Within r2SCAN+rVV10, an orthorhombic NiPt₂Ta(100) slab (space group Pmmn) (thickness t = 11.0 Å) is found to have a surface energy of 2.56 J/m2.

Within r2SCAN+rVV10, hexagonal SnNi₂Sb (space group P6̄m2) is found to have a D(E) averaged from about 0.4 eV below to about 0.4 eV above EF of 0.460 states/eV per atom.

Within PBEsol+DMFT, hexagonal Sn₂Fe₃Ge (space group P6/mmm) (remark: not the ground state) is found to have a maximum long-time d-shell magnetic moment in the paramagnetic phase of 1.540 Bohr magnetons and a highest instantaneous on-site magnetic moment of the d electrons of 2.189 Bohr magnetons.

Within HSE06 hybrid DFT, cubic CoUBa₂O₆ (space group Fm3̄m) (remark: doubtful) is found to have a D(E) averaged from about 0.4 eV below to about 0.4 eV above EF of 0.367 states/eV per atom and a spin polarization around the Fermi energy of -100 %.

orthorhombic BeLi₂Ge (space group Imm2) was studied in DFT (PBEsol), where its V/N equals 12.3 Å³/atom.

Within mBJ, a neutral Cu vacancy in Na2CuAs (space group Cmcm) (32-atom cell) (remark: doubtful) is found to have a net magnetic moment of the simulation cell (spin only) of 0.333 Bohr magnetons and a maximum spin magnetic moment on a single atom of 0.049 Bohr magnetons.

a trigonal PbMg₂F₆(112̄0) slab (space group P3̄1m) (thickness t = 10.6 Å) was studied in DFT (PBEsol), where its VBM depth below vacuum equals 7.67 eV.

Within MACE-MPA-0 (machine-learned potential), a tetragonal GaRh₂CaSi(100) slab (space group P4/nmm) (thickness t = 8.2 Å) is found to have a surface energy of 1.17 J/m2.